First-principles data

optPBE-vdW gives D019 Ni3Sn a D(E) averaged from about 0.4 eV below to about 0.4 eV above E_F of 0.884 states/eV per atom.
r²SCAN+D3(BJ) gives ZrPtSe2Te2 [Cm, monoclinic] a D(E) averaged from about 0.4 eV below to about 0.4 eV above E_F of 0.202 states/eV per atom and a maximum zone-centre vibrational frequency of the computational cell of 242.8 cm⁻¹.